Simulation summary

Within PBEsol+SOC, YCoGa5 (space group P4/mmm) is found to have a DOS within ~0.2 eV of EF of 0.271 states/eV per atom.
Ca2Au4GaGe3 (space group P-4m2, no. 115) (pressurized to 4 GPa) was studied in PBEsol+SOC (remark: doubtful: the average over energy may be far from the value at the Fermi level itself, and can even change the other way), where its DOS within ~0.2 eV of EF equals 0.382 states/eV per atom.
Within v2-sregTM, Ni6ZnGe (space group P-6m2) is found to have a DOS within ~0.2 eV of EF of 0.906 states/eV per atom, a spin polarisation in the vicinity of the Fermi level of -59.09 % and a maximum local spin moment of 0.269 μB.
MnRuI6 (space group C2/m) was studied in mBEEF, where its DOS within ~0.2 eV of EF equals 0.460 states/eV per atom, its spin polarisation in the vicinity of the Fermi level equals 6.89 % and its maximum local spin moment equals 4.350 μB.
Within WC, La2GaTe (space group R-3m, no. 166) is found to have a DOS within ~0.2 eV of EF of 0.720 states/eV per atom and a mean Fermi speed of 3.174 10⁵ m/s.
Within r2SCAN meta-GGA, A15 niobium stannide ((001) biaxial strain, ε = +3%) is found to have a DOS within ~0.2 eV of EF of 1.076 states/eV per atom and an average in-plane normal stress (+ tensile, − compressive) of 7.531 GPa.
RuZrNbN2 (space group R3m, no. 160) was studied in DFT (PBEsol), where its DOS within ~0.2 eV of EF equals 0.554 states/eV per atom.
Within HSE06 hybrid DFT, ZrPd5Ga (space group P4/mmm) (+2% uniaxial strain along [001], other dimensions held) is found to have a DOS within ~0.2 eV of EF of 0.147 states/eV per atom, a strain energy per atom of 4.595 meV atom⁻¹ and a uniaxial stress (tension positive) of 4.351 GPa.